With RPBE ΔSCF on r2SCAN+rVV10 geometries, we obtain for a surface Ru atom (bonded to 9 Ru, and to N and Si of the adsorbate; level with the adsorbate-free surface's top heavy atom) beside reacted trisilylamine (split into H6NSi3 (on Ru) and 3 × H (on Ru)) on bare Ru(0001) (coverage 0.99 per nm²) (remark: its lab check passed, but had no case like this; other products may be lower) a Ru 3d5/2 core-level binding energy relative to E$_F$ (calibrated against one experimental peak) of 279.93 eV and a Ru 3d5/2 BE shift from the substrate signal of -0.06 eV.